Computed values

Formula & Symmetry & Case & Functional & Ionization energy [eV] \\
\hline
MgHgTe2(110) & I-42d & 13.7 Å thick layer & rVV10 & 5.37 \\
BaTiF6 (barium hexafluorotitanate) & - & (11-20) film, around 7 Å in thickness & N12-SX & 10.93 \\